Simulation summary

Ti4CuInN2 in P-6m2 by r2SCAN → shortest Ti–N distance 2.08 Å, shortest Ti–Cu distance 2.70 Å, shortest Ti–In distance 2.97 Å
Rb<sub>3</sub>La(PO<sub>4</sub>)<sub>2</sub> in No. 164 by r2SCAN → shortest P–O distance 1.51 Å, shortest La–O distance 2.39 Å, shortest Rb–O distance 2.69 Å
CaHg<sub>2</sub>TeO<sub>6</sub> in No. 148 by r2SCAN → shortest Te–O distance 1.94 Å, shortest Hg–O distance 2.21 Å, shortest Ca–O distance 2.32 Å
V<sub>5</sub>Ni<sub>2</sub>Rh<sub>5</sub> in No. 12 by r2SCAN → shortest V–Ni distance 2.37 Å, V–V nearest-neighbor distance 2.41 Å, shortest V–Rh distance 2.50 Å
Mg14MnTiO16 in Pmmm by r²SCAN+U → shortest Mg–O distance 2.03 Å, shortest Ti–O distance 2.11 Å, shortest Mn–O distance 2.12 Å
Sc4Fe2Ga5 in P2/m by r2SCAN → Fe–Fe nearest-neighbor distance 2.29 Å, shortest Fe–Ga distance 2.59 Å, Ga–Ga nearest-neighbor distance 2.64 Å, shortest Sc–Fe distance 2.71 Å
Al<sub>2</sub>CrS<sub>4</sub> in No. 82 by r2SCAN → shortest Al–S distance 2.26 Å, shortest Cr–S distance 2.42 Å
NiPd<sub>3</sub>Te<sub>8</sub> in No. 12 by r²SCAN+rVV10 → shortest Ni–Te distance 2.60 Å, shortest Pd–Te distance 2.70 Å
Ag<sub>5</sub>In<sub>3</sub> in No. 65 by r2SCAN → shortest Ag–In distance 2.91 Å, Ag–Ag nearest-neighbor distance 2.98 Å
BaSrSn in P-62m by r2SCAN → shortest Sr–Sn distance 3.38 Å, shortest Ba–Sn distance 3.75 Å
BaRhSn in No. 198 by r2SCAN → shortest Rh–Sn distance 2.57 Å, shortest Ba–Rh distance 3.12 Å
Nb<sub>14</sub>RuPt in No. 65 by r2SCAN → shortest Nb–Ru distance 2.74 Å, Nb–Nb nearest-neighbor distance 2.78 Å, shortest Nb–Pt distance 2.79 Å
Ti<sub>4</sub>PN<sub>3</sub> in No. 194 by r2SCAN → shortest Ti–N distance 2.11 Å, shortest Ti–P distance 2.48 Å
MgAg<sub>14</sub>In in No. 38 by r2SCAN → Ag–Ag nearest-neighbor distance 2.89 Å, shortest Ag–In distance 2.89 Å, shortest Mg–Ag distance 2.90 Å
CuMn<sub>3</sub>O<sub>8</sub> in No. 166 by r²SCAN+U → shortest Mn–O distance 1.90 Å, shortest Cu–O distance 1.93 Å
CaPtCl<sub>6</sub> in No. 15 by r²SCAN+rVV10 → shortest Pt–Cl distance 2.32 Å, shortest Ca–Cl distance 2.83 Å